| crystal | theory | remark | result |
|---|---|---|---|
| ε-GaSe(0001) deposited on Ba3W2O9(11-23) | r²SCAN+rVV10 with HSE06 band edges | - | valence-band offset (GaSe minus Ba3W2O9) 1.96 eV; conduction-band offset (GaSe minus Ba3W2O9) -1.18 eV |
| CaF2(110) deposited on ZnSnP2(110) | r²SCAN+rVV10 with HSE06 band edges | - | valence-band offset (CaF2 minus ZnSnP2) -5.12 eV; conduction-band offset (CaF2 minus ZnSnP2) 2.66 eV |
| GaAs1−xSbx (x = 0.6875)/InxAl1−xAs (x = 0.3125) heterojunction (substrate: In0.25Ga0.75As(001)) | HSE06 + spin-orbit coupling | - | conduction-band offset (In0.3125Al0.6875As minus GaAs0.3125Sb0.6875) 0.115 eV; valence-band offset (GaAs0.3125Sb0.6875 minus In0.3125Al0.6875As) 1.06 eV; calculated band gap E_g of GaAs0.3125Sb0.6875 0.727 eV; calculated band gap E_g of In0.3125Al0.6875As 1.90 eV |
| Na contact to AlSb(110) | DFT (r2SCAN) | - | specific interfacial energy -1.20 J/m² |
| Au(110) on top of Y2C3(110) | r²SCAN+rVV10 | - | separation work 2.75 J/m²; shortest nearest-neighbor distance across the interface 2.21 angstrom; contact potential across the interface 2.02 eV |
| ZrSe2 on Mo0.5W0.5Te2 | r²SCAN+rVV10 | unreliable, as it has next to no gap | areal binding energy 15.8 meV/Å²; d_int 3.62 angstrom; interface dipole Δ 0.213 eV |
| ZnPS3/SnS2 van der Waals heterostructure | HSE06 with r²SCAN's spin-orbit shift | - | calculated band gap E_g of SnS2 2.46 eV; calculated band gap E_g of ZnPS3 3.43 eV |
| Ta2B(101) on top of BAs(110) | r²SCAN+rVV10 | this method failed a lab check: work of separation | separation work 3.18 J/m² |